First-principles data

ωB97M-V//ωB97X-D3(BJ) gives gaseous c-C4F8 (name: octafluorocyclobutane) an energy change of the cation on relaxation from the neutral geometry of -0.71 eV. HSE06-D3(BJ)//r2SCAN+rVV10 gives the reaction SiHCl2* → SiHCl* + Cl* (decomposition of an adsorbed fragment; the group's Cl moves to a surface Si atom that is three or more bonds from its site, and its Si atom bonds to a surface Si atom that is two bonds from its site) at the two atoms of one dimer (Si-SiHCl2 and Si-H) on otherwise bare Si(001)-(2×1) (2.36 nm² cell) (remark: not checked against measurements) a ΔE to the best-site product found of -0.86 eV.